crystal; symmetry; functional; result; measured
WRuB; Cmcm; r2SCAN; "mass per unit volume 14.02 g/cm3; cohesive energy per atom 6.95 eV per atom; Fermi-level density of states 0.44 per eV per atom"; -
GdRhSi; P-6m2; PBE; "mass per unit volume 8.04 g/cm3; cohesive energy per atom 5.57 eV per atom; Fermi-level density of states 0.82 per eV per atom"; -
Ba2CaI3Br3; P3, #143; r²SCAN+rVV10; "mass per unit volume 4.91 g/cm3; cohesive energy per atom 3.94 eV per atom"; -
Cs5CoCl4F4; Cmmm, #65; r2SCAN; "mass per unit volume 3.78 g/cm3; energy above the convex hull of competing phases 28 meV/atom; cohesive energy per atom 3.55 eV per atom"; -
V4Al; Immm, #71; r2SCAN; "mass per unit volume 5.44 g/cm3; energy above the convex hull of competing phases 12 meV/atom; cohesive energy per atom 4.67 eV per atom; Fermi-level density of states 0.73 per eV per atom"; -
KCrO2; P6_3/mmc, #194; r²SCAN+rVV10; "mass per unit volume 4.34 g/cm3; cohesive energy per atom 4.80 eV per atom"; -
SrCa2Ga6; P6/mmm, #191; r2SCAN; "mass per unit volume 4.55 g/cm3; energy above the convex hull of competing phases 17 meV/atom; cohesive energy per atom 3.14 eV per atom; Fermi-level density of states 0.43 per eV per atom"; -
Cu2BeSiTe4; I-4; r2SCAN; "mass per unit volume 5.59 g/cm3; energy above the convex hull of competing phases 5 meV/atom; cohesive energy per atom 3.37 eV per atom"; -
Mn2CoZn2; I4/mmm, #139; r2SCAN; "mass per unit volume 7.45 g/cm3; cohesive energy per atom 2.99 eV per atom; Fermi-level density of states 0.23 per eV per atom"; -
BeB2ON2; Cmc2_1, #36; r2SCAN; "mass per unit volume 3.30 g/cm3; cohesive energy per atom 6.48 eV per atom"; -
Y2Co3Ge5; Ibam; r2SCAN; "mass per unit volume 7.40 g/cm3; energy above the convex hull of competing phases -6 meV/atom; cohesive energy per atom 4.71 eV per atom; Fermi-level density of states 0.47 per eV per atom"; -
Cu2SiSe3; Cc; r²SCAN+D3; "mass per unit volume 5.35 g/cm3; energy above the convex hull of competing phases 17 meV/atom"; density = 5.237 g/cm³ (β, monoclinic, X-ray density)
SrCa2Br6; Pbcn, #60; r²SCAN+rVV10; "mass per unit volume 3.57 g/cm3; energy above the convex hull of competing phases 19 meV/atom; cohesive energy per atom 4.01 eV per atom"; -
NaMoF6; C2/m; r²SCAN+U; "mass per unit volume 2.91 g/cm3; energy above the convex hull of competing phases -29 meV/atom"; -
TeBr2; P2_1/c, #14; r²SCAN+rVV10; "mass per unit volume 4.90 g/cm3; energy above the convex hull of competing phases 93 meV/atom; cohesive energy per atom 2.07 eV per atom"; TeBr2 (phase not stated): density = 5.24 g/cm³
CaB2C2; P4/mbm, #127; r2SCAN; "mass per unit volume 2.67 g/cm3; energy above the convex hull of competing phases 22 meV/atom; cohesive energy per atom 6.35 eV per atom; Fermi-level density of states 0.108 per eV per atom"; -
EuNbN2; Fd-3m, #227; r2SCAN; "mass per unit volume 8.84 g/cm3; energy above the convex hull of competing phases 32 meV/atom; cohesive energy per atom 5.86 eV per atom; Fermi-level density of states 0.47 per eV per atom"; -
MgAg2Ga; Fm-3m, #225; PBE; "mass per unit volume 7.29 g/cm3; energy above the convex hull of competing phases 0 meV/atom; cohesive energy per atom 2.45 eV per atom; Fermi-level density of states 0.23 per eV per atom"; -
Mn2SiN3; Cc, #9; r2SCAN; "mass per unit volume 4.62 g/cm3; cohesive energy per atom 5.06 eV per atom; Fermi-level density of states 0.167 per eV per atom"; -
RbAlF4; P4/mmm, #123; r²SCAN+rVV10; "mass per unit volume 3.79 g/cm3; cohesive energy per atom 5.05 eV per atom"; -
KSr2LaTe4; P2_1/m, #11; r²SCAN+rVV10; "mass per unit volume 4.76 g/cm3; energy above the convex hull of competing phases 51 meV/atom; cohesive energy per atom 4.22 eV per atom"; -
BeP2O4F4; I2_13, #199; r²SCAN+rVV10; "mass per unit volume 1.80 g/cm3; energy above the convex hull of competing phases -11 meV/atom; cohesive energy per atom 5.11 eV per atom"; -
NaIrSn3; P3121; PBE; "mass per unit volume 7.86 g/cm3; cohesive energy per atom 3.74 eV per atom; Fermi-level density of states 0.33 per eV per atom"; -
TlCuCl2F; Cmme; r²SCAN+rVV10; "mass per unit volume 5.93 g/cm3; energy above the convex hull of competing phases 50 meV/atom; cohesive energy per atom 3.25 eV per atom"; -
half-Heusler MnNiSb; -; PBE; "mass per unit volume 7.58 g/cm3; energy above the convex hull of competing phases -4 meV/atom; cohesive energy per atom 3.96 eV per atom; Fermi-level density of states 0.25 per eV per atom"; density = 7530 kg/m³ (C1_b half-Heusler)
NaVH4; P21/m; r2SCAN; "mass per unit volume 2.71 g/cm3; energy above the convex hull of competing phases 87 meV/atom; cohesive energy per atom 2.67 eV per atom; Fermi-level density of states 0.06 per eV per atom"; -
GdTa2B6; P6/mmm, #191; PBE; "mass per unit volume 10.74 g/cm3; energy above the convex hull of competing phases 66 meV/atom; cohesive energy per atom 7.02 eV per atom; Fermi-level density of states 0.26 per eV per atom"; -
LuZrCl7; C2/m; PBE; "mass per unit volume 2.72 g/cm3; energy above the convex hull of competing phases 4 meV/atom; cohesive energy per atom 4.31 eV per atom"; -
Nb2CN; R-3m; r2SCAN; "mass per unit volume 7.94 g/cm3; energy above the convex hull of competing phases 58 meV/atom; cohesive energy per atom 7.25 eV per atom; Fermi-level density of states 0.29 per eV per atom"; -
PtPb2; Pnnm, #58; r2SCAN; "mass per unit volume 12.77 g/cm3; energy above the convex hull of competing phases 13 meV/atom; cohesive energy per atom 3.99 eV per atom; Fermi-level density of states 0.54 per eV per atom"; -
LaAuSn; P63mc; PBEsol; "mass per unit volume 9.97 g/cm3; Fermi-level density of states 0.11 per eV per atom"; -
Li4HgS3; P4/mmm, #123; r2SCAN; "mass per unit volume 3.12 g/cm3; energy above the convex hull of competing phases 30 meV/atom; cohesive energy per atom 3.12 eV per atom"; -